Simulation summary

| crystal | space group | case | method | remark | substitution energy [eV] |
|---|---|---|---|---|---|
| Be12Au | I4/mmm | copper substitutional on gold, 1 out of 4 | DFT (PBEsol) | - | 0.43 |
| HfNb2P | Cmcm | molybdenum substitutional on hafnium, 1 out of 6 | MACE-MPA-0 (machine-learned potential) | - | 1.36 |
| Mg4Sc5Al | P4/mmm | cadmium substitutional on magnesium (14-fold site), 1 out of 16 | DFT (PBEsol) | - | -0.61 |
| Ba2LaRuO6 | R-3 | platinum substitutional on ruthenium, 1 out of 4 | r²SCAN+rVV10 | not the ground state | 2.33 |
| Hf3Ti2Ge3 | P63/mcm | lead substitutional on germanium, 1 out of 12 | SevenNet-l3i5 (machine-learned potential) | - | 1.85 |
| mitrofanovite Pt3Te4 | R-3m | V substituting for Pt (next to 3 Pt and 3 Te), 1 in 12 | HSE06 hybrid DFT | - | 0.64 |
| Rb2TaSCl5 | I4mm | antimony substitutional on sulfur, 1 out of 4 | r²SCAN+D3(BJ)-ATM | - | 4.04 |
| L12 PtNi3 | Pm-3m | Ga substituting for Ni, 1 in 24 | PET-OMat-S (machine-learned potential) | - | -1.05 |
| VIr3 | Pm-3m | Au substituting for V, 1 in 8 | rev-vdW-DF2 | doubtful: it includes the strain energy of another functional's geometry | 3.21 |
| CN5H4Cl | Cc | tellurium substitutional on chlorine, 1 out of 4 | rMS-RPBEl | doubtful: it includes the strain energy of another functional's geometry | 2.83 |
| MgCo2P2 | I4/mmm | strontium substitutional on magnesium, 1 out of 5 | r2SCAN meta-GGA | - | -0.79 |
| YScPd | Pnma | Co substituting for Pd, 1 in 8 | HSE06 hybrid DFT | - | 2.36 |
| Ga5Al2As7 | Imm2 | zinc substitutional on gallium (site 3 of 3), 1 out of 10 | HSE06 hybrid DFT | doubtful: it includes the strain energy of another functional's geometry | 1.16 |
| La2CoAl8 | Cmmm | gallium substitutional on aluminum (site 3 of 3), 1 out of 24 | HSE06 hybrid DFT | - | 0.00 |
| Ti3Nb2C4 | C2/m | boron substitutional on carbon (next to 1 Nb and 5 Ti), 1 out of 12 | r2SCAN meta-GGA | - | 1.09 |
| CdSnPSb | I212121 | vanadium substitutional on tin, 1 out of 8 | PET-OMat-S (machine-learned potential) | - | 0.62 |